Simulation summary

Formula, Symmetry, Case, Functional, Remark, top zone-centre optical mode [cm^-1]
CoZrP2, No. 129, +1% uniaxial strain along [001], GGA-PBE, without LO-TO splitting, 381
Sc2AlN3, P-3m1, -, MACE-MPA-0 (machine-learned potential), without LO-TO splitting, 683
KYCoO3, No. 44, -, MACE-MPA-0 (machine-learned potential), without LO-TO splitting, 497
PdCr2RuP4, No. 164, -, MACE-MPA-0 (machine-learned potential), without LO-TO splitting, 306